## NbVNi6 (P-6m2)
r²SCAN results
density of states within about 0.2 eV of the Fermi level: 0.697 states/eV per atom

## TeAs₂ (P3̄m1, #164), 0.5 GPa
DFT-LDA results
volume: 24.1 Å³/atom

## Ag₂SiTe₃ (Imm2, #44), -1.5% [100] uniaxial strain
GGA-PBEsol results
energy relative to the unstrained cell: 0.833 meV/atom
uniaxial stress, positive in tension: -0.591 GPa

## HfGeSi₂O₈ (P3, #143), +1.6% (0001) biaxial strain, out-of-plane dimension fixed
vdW-DF results
theoretical band gap: 4.64 eV

## C₈O₄S₂ (Pnnm, #58), cell parameters taken from C₈O₄Se₂
DD-RSH-CAM results
theoretical smallest direct gap: 3.799 eV

## CoPt₅Zn₄ (P4/mmm, #123)
MACE-MPA-0 (machine-learned potential) results
formation energy: -0.46 eV/atom

## Fe₃NiSi₄ (R3, #146)
AM05 results
net magnetic moment: 0.25 μB/atom

## NaC₁₂, nanosheet
GGA-PBEsol results
remark: doubtful
work function: 3.31 eV

## SnZrSSe3 (P21/m)
MVS results
hole mass (harmonic mean over directions): 0.821 m_e

## TaSn₂S₂Se₄ (C2/m, #12), +2.25% [010]/[100] shear strain
TASK results
density of states within about 0.2 eV of the Fermi level: 0.161 states/eV per atom

## RuMn2Al3 (P4/mmm)
optPBE-vdW results
density of states within about 0.2 eV of the Fermi level: 0.744 states/eV per atom
spin polarisation near the Fermi level: -60.58 %
largest spin moment on one atom: 2.131 μB
magnetocrystalline anisotropy (positive for an easy axis): 0.067 meV/atom
magnetocrystalline anisotropy per volume (positive for an easy axis): 0.806 MJ/m³
orbital moment of the most magnetic element: 0.045 μB

## Hf₆Zn₄InPb (I4/mmm, #139), (001) in-plane biaxial strain of +2%
r²SCAN results
strain normal to the (001) plane: -2.443 %